First-principles data

G0W0@ωB97X-D3(BJ)//ωB97X-D3(BJ) gives gaseous CuS (name: copper monosulfide) (remark: not checked against measurements) a binding energy of occupied level 1 (counted from the highest, with levels of like energy grouped) of 8.5 eV, a binding energy of occupied level 2 (counted from the highest, with levels of like energy grouped) of 8.9 eV, a binding energy of occupied level 3 (counted from the highest, with levels of like energy grouped) of 9.4 eV, a binding energy of occupied level 4 (counted from the highest, with levels of like energy grouped) of 9.8 eV, a binding energy of occupied level 5 (counted from the highest, with levels of like energy grouped) of 11.0 eV and a binding energy of occupied level 6 (counted from the highest, with levels of like energy grouped) of 11.4 eV.

LAK ΔSCF on r2SCAN geometries predicts that an O atom (of a hydroxyl; neighbours Ga at 1.83 Å (which has 4 O), Zn at 1.92 Å (4 O); H at 0.981 Å; 0.98 Å from the defect) at interstitial H (charge +1; as a hydroxyl; nearest metals Ga at 2.4 Å, Zn at 2.6 Å, Ga at 2.7 Å, Ga at 2.9 Å and Zn at 3.0 Å) in amorphous phase of In-Ga-Zn-O with 1:3:2 cation stoichiometry (remark: a learned potential made the glass; without the cell's charged background, about 0.2 eV higher per unit of positive charge) has a core-level O 1s binding-energy shift (relative to its element's mean in the defect-free film) of 1.85 eV.

r2SCAN on HSE06 geometries predicts that Sc on Si's site in Si2N2O [Cmc21] (charge +1, spin 1, about C1 symmetry, nucleus: N with 2 Si at 1.75 to 1.76 Å and 1 Sc at 2.17 Å, with the most spin) has a quadrupole coupling eQVzz/h of ¹⁴N of 4.24 MHz and a net spin on the atom (in its Voronoi cell) of 0.720 electrons.

r2SCAN-D4/SMD//B3LYP-D4 predicts that the aqueous cleavage of the Si-Si bond of Si(OSiH3)(SiH3)2-SiH3 (a cluster model of silicon under its native oxide) by HF2⁻ (3 further explicit waters, etchant at 1 mol/L, an alternative to the lowest path found, associative path) (remark: this method missed its lab check) has a Gibbs energy barrier at 25 °C (largest rise from the reactants or any minimum reached first) of 77.9 kJ/mol.

DD-r2SCAN gives N on O's site next to interstitial Li in α-quartz SiO2 [P3221] (net spin 1 μB at charge -1 and 0 μB at charge -2, in a metastable form at charge -2) (remark: one charge is never the lowest (negative U); the pair isn't bound at some charges) a mass-weighted displacement ΔQ between the charge states (-1/-2) of 4.85 amu^½ Å and a largest displacement of an atom between the charge states (-1/-2) of 0.53 Å.

r2SCAN+rVV10 on rescaled r2SCAN geometries gives Br$_{i}$ in W [Pm$\bar{3}$n, #223] (HBr and H$_2$ partial pressures of 1 bar each, compound formation neglected) (remark: not checked against measurements) a log10 of the solubility in Br atoms per host atom (100 °C) of -136.0, a log10 of the solubility in Br atoms per host atom (400 °C) of -78.0 and a log10 of the solubility in Br atoms per host atom (800 °C) of -51.0.

r²SCAN predicts that the Ta_Mo + O_i defect complex in Mo [Im$\bar{3}$m, #229] (108-site supercell, pair separation 2.12 Å, 2 common host neighbors, O coordinated by 3 Mo) has a shortest O-Mo distance of 1.95 Å.

HSE06 on r2SCAN geometries predicts that an In atom (bonded to 6 O; 3.35 Å from the defect) at interstitial H (charge -1; as a hydroxyl; nearest metals Ga at 2.3 Å, Ga at 2.6 Å, In at 2.6 Å, Ga at 2.6 Å and In at 2.7 Å) in amorphous In-Ga oxide (In:Ga = 1:1) (remark: such values missed their lab check, which had only other elements; a learned potential made the glass; metals trap two of the electrons, and in HSE06 such forms are almost never as stable as charge +1; includes a lasting rearrangement of the glass) has a quadrupole coupling C_Q of ¹¹⁵In of -131 MHz.

r2SCAN ΔSCF predicts that a Hf$_{La}$-V$_{O}$ pair in hexagonal La$_2$O$_3$ (charge +3, on the O site with 4 La at 2.37 to 2.45 Å, atom: Hf with 6 O at 2.12 to 2.16 Å, part of the defect) (remark: such values missed their lab check, which had only other elements; the frozen core may make Hf's shifts 10 to 20% too large) has a core-level Hf 4f binding-energy shift (relative to Hf on La's site at charge +1) of 0.07 eV, an initial-state part of the Hf 4f shift (relative to Hf on La's site at charge +1) of 0.06 eV and a final-state (screening) part of the Hf 4f shift (relative to Hf on La's site at charge +1) of 0.01 eV.

HSE06 on r2SCAN+rVV10 geometries predicts that zb-Al$_{0.67}$Sc$_{0.33}$N:Mg,Ti with Mg on 4.17% and Ti on 4.17% of cation sites (zero stress, one Al$_{28}$Sc$_{16}$Ti$_2$Mg$_2$N$_{48}$ special quasirandom structure (SQS)) (remark: not checked against measurements) has an energy relative to the wurtzite phase of 118.0 meV per formula unit.

PBEsol ΔSCF on r2SCAN+rVV10 geometries predicts that a C atom (in C4H11O3Si; bonded to 2 H, O and C; one of 2 alike) of the adsorbed product of the step O-Si(OEt)3* + H2O → O-Si(OH)(OEt)2* + EtOH (earlier: Si(OEt)4 binds at O-H and loses OEt as EtOH) on hydroxylated monoclinic HfO$_2$($\bar{1}$11) surface (2.3 terminal OH/nm², 2.3 bridging OH/nm²) (surface coverage 0.76 nm⁻²) (remark: not checked against measurements; the product may have lower forms) has a core-level C 1s binding-energy shift (relative to C bonded to 2 H, O and C in gaseous Si(OEt)4) of -0.83 eV.

r2SCAN molecular dynamics predicts that one impact of a neutral 25 eV He atom on Si(100)-(2×1):Cl with one Cl per dimer Si atom (normal incidence, aimed 0.1 Å from the highest Si atom, on a line passing 0.75 Å from an Cl 1.9 Å above the top and 0.10 Å from an Si at the top, slab at 0 K, depths below the host's highest atom, negative above it) (remark: one trajectory, not a mean) has a depth of the projectile (at 0.4 fs) of -4.71 Å, a depth of the projectile (at 2.2 fs) of -4.06 Å, a depth of the projectile (at 4.2 fs) of -3.41 Å, a depth of the projectile (at 6.3 fs) of -2.78 Å, a depth of the projectile (at 9 fs) of -2.26 Å and a depth of the projectile (at 11.2 fs) of -1.96 Å.

HISS gives a near-interfacial As vacancy in the Al$_2$O$_3$/InAs(001) heterostructure (In-terminated substrate) (8.2 Å into the InAs from interface 2, the lower cation-terminated (001) face of InAs against Al2O3, at a site bonded to 4 In) (remark: one site in one model; a charge may be bound only by the small cell; the same calculation in HSE06 missed its lab check) an effective correlation energy U (charge -1) of 0.64 eV.

r2SCAN+rVV10 gives one F atom on free-standing graphene with a trivacancy (remark: r2SCAN+rVV10 missed the one such barrier measured) an energy relative to the free atom (at the transition state for passing through) of -4.85 eV, an energy relative to ½ F2 (at the transition state for passing through) of -4.01 eV and an energy relative to an adatom on the pristine sheet (at the transition state for passing through) of -3.34 eV.

rev-vdW-DF2 gives the reaction SiH2I2* → SiHI2* + H* on Si-terminated PtSi(011) (axes b < a < c) precovered with 3.8 CH3 per nm² (A = 1.58 nm²) (remark: not checked against measurements) a reaction energy (each species adsorbed separately) of -1.37 eV.

PBEsol on HSE06 geometries predicts that Fe on Ga's site next to Zn on Ga's site in wurtzite GaN [P63mc] (charge -1, spin 5/2, about Cs symmetry, nucleus: Ga with 4 N at 1.91 to 1.96 Å, 3.19 Å from the atom with the most spin, mean of 2 alike) has a quadrupole coupling eQVzz/h of ⁶⁹Ga of -10.6 MHz and a net spin on the atom (in its Voronoi cell) of 0.013 electrons.

PBE0-D3(BJ)/SMD//B3LYP-D4 predicts that the aqueous cleavage of the Si-N bond of SiF3-NHSiF3 (a cluster model of silicon nitride) by H3PO4 (3 further explicit waters, etchant at 1 mol/L, an alternative to the lowest path found, associative path) (remark: this method missed its lab check; ωB97M-V's Si-N barriers are far below those from measured etch rates) has a Gibbs energy barrier at 25 °C (largest rise from the reactants or any minimum reached first) of 42.2 kJ/mol.

harmonic transition-state theory on rev-vdW-DF2 predicts that the surface reaction Si$_3$H$_8$(ads) → SiH$_3$SiH$_2$SiH$_2$(ads) + H(ads) on Co/Si-terminated CoSi(100) initially covered with 8.5 Cl adatoms per nm² (A = 1.17 nm²) (remark: this method missed its lab check on clean surfaces' barriers; the surface itself rearranges; the layer rearranges into a higher form than its reference, and a lower one may exist) has a log10 of the backward rate constant in s⁻¹ (300 °C, per site at unit coverages) of 10.9 and a log10 of the reaction probability per collision from the gas (300 °C, if the layer doesn't block it) of -9.8.

HSE06 predicts that Mo$_{i}$ in ordered In$_{0.5}$Al$_{0.5}$P [P$\bar{4}$m2, #115] (remark: a lower state may be missing; this method missed its lab check on levels) has a zero phonon line (hole capture at charge 0) of 1.19 eV, a relaxation energy (hole capture at charge 0) of 0.19 eV, a mean phonon energy (hole capture at charge 0) of 32 meV, a lower bound on the Huang Rhys factor (hole capture at charge 0) of 5.8, a classical barrier to nonradiative capture (hole capture at charge 0) of 1.36 eV and an emission peak if radiative (hole capture at charge 0) of 1.01 eV.

DD-PBE0 on HSE06 geometries gives a Mg$_{Ga}$-V$_{As}$ pair in zinc-blende GaAs (charge +1, spin 1/2, about C3v symmetry, nucleus: Ga with 4 As at 2.46 to 2.48 Å, 3.82 Å from the atom with the most spin, mean of 6 alike) (remark: this charge is never the stable one; not fully relaxed) a net spin on the atom (in its Voronoi cell) of 0.008 electrons.

r2SCAN+rVV10 gives polar orthorhombic (Pca21) HfO2 with Be on 3.12% of the cation sites and compensating vacancies on 1.56% of the O sites ((001) film at 0% biaxial strain, one quasi-random Hf31BeO63 cell, lowest unconstrained path found for polarization reversal in 32 formula units) a volume per cation site (at the transition state) of 33.11 Å³ and a calculated band gap (at the transition state) of 3.9 eV.

r2SCAN on r2SCAN+rVV10 geometries predicts that a surface O atom (bonded to 3 Al, and to Al of the adsorbate; 0.2 Å below the adsorbate-free surface's top heavy atom; one of 3 alike) beside intact adsorbed AlMeCl2 on clean α-Al$_2$O$_3$(0001) (surface coverage 0.73 nm⁻²) has a Bader charge of O (ground state) of -1.69 e and a Bader charge of O (with the core hole, counting its charge) of -0.98 e.

LAK on r2SCAN geometries gives an O atom (bonded to 3 Ga; 2.69 Å from the defect) at an O vacancy (charge 0; the missing O was bonded to 3 Ga; nearest metals Ga at 1.5 Å, Ga at 1.6 Å, Ga at 2.1 Å, Ga at 3.2 Å and Ga at 3.4 Å) in amorphous Ga2O3 (remark: such values missed their lab check; a learned potential made the glass) a quadrupole coupling C_Q of ¹⁷O of 4.34 MHz.

LC-ωPBE-D3(BJ)/SMD//B3LYP-D4 gives the aqueous oxidation of the Si-Ge bond of SiH(OH)2-GeH3 (a cluster model of SiGe) by H2SO5 (3 further explicit waters, etchant at 1 mol/L, its parts already together, multistep oxidation) (remark: this method missed its lab check; the change with temperature is unreliable; ωB97M-V's barriers for Ge and SiGe are far above those from measured etch rates) a log10 of the Eyring rate per bond in s⁻¹ (80 °C, 1 mol/L of preassociated etchant) of -2.6 and a log10 of the Eyring rate per bond in s⁻¹ (130 °C, 1 mol/L of preassociated etchant) of -1.7.

HSE06 predicts that a near-interface V_O–H complex for HfO$_2$/SiO$_2$ on Si(001) (0.1 Å into amorphous SiO$_2$ from interface 1, the upper Si(001) face against SiO$_2$) (remark: one site in one model) has a net spin moment (charge state -1) of 0.00 μB, a length of the H atom's shortest bond, to Si (charge state -1) of 1.534 Å and an intrinsic atomic orbital (IAO) charge of the H atom (charge state -1) of -0.19 e.

transition-state theory with Eckart tunneling on CCSD(T)//ωB97X-D3(BJ) gives the gas-phase protolysis In(CH3)3 + CH3SH → In(CH3S)(CH3)2 + CH4 (remark: the same calculation in ωB97M-V missed its lab check on rates; its basis overbinds saddles with such heavy atoms, so the barrier is probably too low) a log10 of the rate constant in cm³ molecule⁻¹ s⁻¹ (100 °C, high-pressure limit) of -19.5, a log10 of the rate constant in cm³ molecule⁻¹ s⁻¹ (200 °C, high-pressure limit) of -18.6, a log10 of the rate constant in cm³ molecule⁻¹ s⁻¹ (300 °C, high-pressure limit) of -17.9 and a log10 of the rate constant in cm³ molecule⁻¹ s⁻¹ (400 °C, high-pressure limit) of -17.3.

PBEsol gives W at the coincidence-lattice interface between Ir(111) and Si-terminated 3C-SiC(111) (areal solute density 1/0.77 nm⁻², commensurate 4:3 surface cells, θ = 30°, ε(SiC) = 1.9%, 1.9%) (remark: the same calculation in r2SCAN missed its lab check; an idealized interface, with no sites tried inside the SiC; the conductor would break within itself first) a Rice-Wang change in the work of separation per solute atom (negative if embrittling) (solute on the Ir fracture surface) of -0.26 eV.

rev-vdW-DF2 gives a 4-layer stack of BN in Ab Bc Ab Bc stacking (site letters run upward through the stack, cations lowercase and anions uppercase) (remark: not checked against measurements; this method probably binds layers somewhat too strongly) an interlayer binding energy (per interface) of 21.15 meV/Å².

r2SCAN+rVV10 gives the etch reaction MnCl2(s) + H(Me2amd)(g) → MnCl(Me2amd)(g) + HCl(g) (Me2amd = N,N'-dimethylacetamidinate) of bulk MnCl2 [R-3m] an overall reaction energy per atom removed of 2.67 eV.

r²SCAN gives V$_{O}$ in rhombohedral LaAlO$_3$ [R$\bar{3}$c, #167] (N↑ − N↓ equivalent to 1 μB at q = +1 and 0 μB at q = 0) a mass-weighted displacement ΔQ between the charge states (+1/0) of 1.94 amu^½ Å and a largest displacement of an atom between the charge states (+1/0) of 0.09 Å.

r2SCAN+rVV10 on rev-vdW-DF2 geometries gives an ordered monolayer of the phosphonic acid C12H11O3P (R-PO(OH)2 → RPO3H* + ½ H2, R = biphenyl-4-yl) on bare Al(111) surface (4.15 × 10¹⁴ molecules/cm², 2 per cell) (remark: this kind of calculation missed its lab check; such changes were mostly too negative; a thicker slab binds a little more weakly; a proton has passed between the heads, so the equation gives their average form) a change in work function on coating of -1.98 eV.

r²SCAN predicts that substitutional B on a threefold-coordinated Ge site with three Ge neighbors near the HfO$_2$/Ge(001) interface (in the germanium layer, 0.6 Å away from interface 2 with HfO$_2$, bottom (001) face) (remark: one site in one model; shallow levels aren't counted) has a stable charge across the gap of Ge of 0.00 e.